r2SCAN run on AlH₆LiMg [#150] finished: Li phonon band center = 321 1/cm, Mg phonon band center = 232 1/cm, Al phonon band center = 302 1/cm, H phonon band center = 1083 1/cm
r2SCAN run on Y6TeO12 [R-3] finished: Y phonon band center = 195 1/cm, Te phonon band center = 257 1/cm, O phonon band center = 427 1/cm